compound  case  method  remark  result
reaction Ru(EtCp)(dmpd)* → Ru(CH3C(CH)CHC(CH2)CH3)(EtCp)* + H* on Ru(0001) precovered with 5.0 O per nm²  1.59 nm² cell, dmpd: 2,4-dimethylpentadienyl  optB88-vdW//rev-vdW-DF2  the same calculation in rev-vdW-DF2 missed its lab check on clean surfaces' barriers; any barrier to entering the layer is left out  transition-state energy referenced to the vapour-phase reactant -0.90 eV
scission of surface-bound Mo(CO)₆ into surface-bound Mo(CO)₅ and CO on Mo(110) predosed with O to 11.4 atoms/nm²  periodic surface cell of 1.75 square nanometres  optB88-vdW//rev-vdW-DF2  the same calculation in rev-vdW-DF2 missed its lab check on clean surfaces' barriers; the layer has a lower arrangement that the search missed; the layer rearranges into a higher form than its reference, and a lower one may exist  transition-state energy referenced to the vapour-phase reactant -0.49 eV; TS energy shift, covered minus clean surface, gas-referenced 3.88 eV
the reaction AlH2F* → AlHF* + H* on Rh(111)  -  rev-vdW-DF2  this method missed its lab check  transition-state energy referenced to the vapour-phase reactant -3.54 eV
the reaction MoO2Cl2* → MoOCl2* + O* on Si-terminated tetragonal MoSi2(112) precovered with 7.3 H per nm²  1.24 nm² cell  optB88-vdW//rev-vdW-DF2  the same calculation in rev-vdW-DF2 missed its lab check on clean surfaces' barriers; the surface itself rearranges; the layer rearranges into a higher form than its reference, and a lower one may exist  transition-state energy referenced to the vapour-phase reactant -2.29 eV
the reaction SiBr3I* → SiBr3* + I* on Si-terminated C54-TiSi2(111)  -  RPBE//rev-vdW-DF2  -  transition-state energy referenced to the vapour-phase reactant 0.64 eV
loss of one Cl atom from adsorbed AlH₂Cl to the Ir(111) surface, leaving AlH₂* and Cl*  -  optB88-vdW//rev-vdW-DF2  the same calculation in rev-vdW-DF2 missed its lab check; the barrier may be far too high, as the path may not begin at the reactant's lowest pose  transition-state energy referenced to the vapour-phase reactant -2.68 eV
splitting of chemisorbed SiI₃CH₃ into adsorbed SiI₂CH₃ and an iodine adatom on Si-terminated NbSi₂(101̄2)  -  rev-vdW-DF2  this method missed its lab check  transition-state energy referenced to the vapour-phase reactant -0.58 eV